Computed values

1. NaCrF6 (P-1): r2SCAN+U electron effective mass at 6° from the a axis 7.2 m0, effective mass of electrons at an angle of 27° to [110] 14 m0, electron effective mass me* at 11° from the (001) normal 23 m0
2. Ba2RhO5 (Pnma): r2SCAN effective electron mass in the a direction 5.1 m0, me*[001] 28 m0, electron effective mass along b 36 m0
3. K2PbHfTe4 (P2/m): r2SCAN+rVV10 electron effective mass along b 0.19 m0, electron effective mass along [101] 1.6 m0
4. Ca2Zn7F18 (P-1): r2SCAN effective mass of electrons at an angle of 13° to [101] 0.53 m0, electron effective mass perpendicular to that direction 0.50 m0
5. AcSbOS2 (P4/nmm): r2SCAN+rVV10 in-plane electron effective mass m*ab 0.12 m0, me*[001] 9.8 m0
6. K4P2S6·4H2O (P2_1/c): r2SCAN electron effective mass along b 0.57 m0, mn* at 19° to the bc-plane normal 0.60 m0, electron effective mass me* at 19° from c 3.1 m0
7. C14H10FN3O (P-1): r2SCAN+rVV10 effective electron mass in the a direction 2.4 m0, electron effective mass me* (6° off the b-axis) 6.8 m0, electron effective mass me* at 5° from the (001) normal 45 m0
8. WCl3 (tungsten(III) chloride) (P1): r2SCAN+U+rVV10 electron effective mass me* (4° off the b-axis) 5.0 m0, electron effective mass at 19° from the a axis 21 m0, electron effective mass me* at 4° from the (001) normal 30 m0
9. CsKGa2Br8 (R-3): r2SCAN+rVV10 in-plane electron effective mass m*ab 0.50 m0, me*[001] 0.74 m0
10. Cs2TeCl4F2 (I4/mmm): r2SCAN+rVV10 in-plane electron effective mass m*ab 0.60 m0, me*[001] 24 m0
11. CsLi6IrO6 (R-3m): r2SCAN in-plane electron effective mass m*ab 11 m0, me*[001] 20 m0
12. GdTmCu2O4 (P-3m1): r2SCAN in-plane electron effective mass m*ab 0.92 m0, me*[001] 1.8 m0
13. KCoUSe3 (Cmcm): r2SCAN+rVV10 me*[001] 3.2 m0, effective electron mass in the a direction 3.9 m0, electron effective mass along b 4.4 m0
14. Rb2Bi2US6 (C2/m): r2SCAN+rVV10 effective electron mass in the a direction 13 m0, electron effective mass along b 18 m0
15. AgPdSn2F11 (C2/m): r2SCAN effective mass of electrons at an angle of 11° to [101] 4.7 m0, electron effective mass along b 8.6 m0, electron effective mass along [10−1] 14 m0
16. Na4Y3NpSe8 (R-3m): r2SCAN+rVV10 in-plane electron effective mass m*ab 0.50 m0, me*[001] 0.74 m0
17. KSr(BH4)3 (Pna2_1): r2SCAN me*[001] 1.1 m0, electron effective mass along b 2.8 m0, effective electron mass in the a direction 3.8 m0
18. BiCuP2Se6 (P-31c): r2SCAN+rVV10 in-plane electron effective mass m*ab 0.16 m0, me*[001] 0.72 m0
19. CsKTe (P4/nmm): r2SCAN+rVV10 in-plane electron effective mass m*ab 0.30 m0, me*[001] 0.26 m0
20. Sr2Ti2SbAsOF2 (I4mm): r2SCAN in-plane electron effective mass m*ab 0.40 m0
21. Ca2EuI6 (C2/m): r2SCAN+rVV10 electron effective mass along b 0.37 m0, electron effective mass me* at 2° from c 0.64 m0, mn* at 2° to the bc-plane normal 2.3 m0
22. Ba3H5Br (Cmcm): r2SCAN me*[001] 0.57 m0, effective electron mass in the a direction 0.62 m0, electron effective mass along b 0.71 m0
23. AgInGe2O6 (C2/c): r2SCAN electron effective mass me* at 22° from the (001) normal 0.26 m0, effective mass of electrons at an angle of 3° to [10−1] 0.31 m0, electron effective mass along b 0.32 m0
24. KVOF3 (C2/m): r2SCAN+U electron effective mass along b 5.3 m0
25. ZrO2 (zirconia) (C2/m): r2SCAN effective mass of electrons at an angle of 4° to [101] 0.99 m0, electron effective mass along b 2.0 m0, electron effective mass along [10−1] 2.2 m0
26. GdFePoO6 (P-31c): r2SCAN+U in-plane electron effective mass m*ab 0.84 m0, me*[001] 3.9 m0
27. Rb4B9S9 (P-1): r2SCAN mn* at 16° to the bc-plane normal 1.3 m0, electron effective mass me* at 15° from c 2.3 m0, electron effective mass me* (7° off the b-axis) 5.6 m0
28. BiGaSnO5 (C2/c): r2SCAN effective mass of electrons at an angle of 2° to [101] 0.47 m0, electron effective mass along b 0.92 m0, effective mass of electrons at an angle of 7° to [10−1] 3.5 m0
29. (NH4)2C8O4F4 (C2/m): r2SCAN+rVV10 me*[001] 2.1 m0, electron effective mass along b 6.3 m0, effective electron mass along a* 33 m0
30. Cs2NpPu2Se6 (C2/m): r2SCAN+rVV10 electron effective mass along b 4.0 m0, effective electron mass in the a direction 7.2 m0
31. SrBiGaS4 (P2_1/m): r2SCAN+rVV10 electron effective mass along b 0.47 m0, electron effective mass me* at 3° from the (001) normal 0.78 m0, electron effective mass at 3° from the a axis 2.8 m0
32. Rb4K2BiSb (P-6m2): r2SCAN+rVV10 in-plane electron effective mass m*ab 0.16 m0, me*[001] 0.13 m0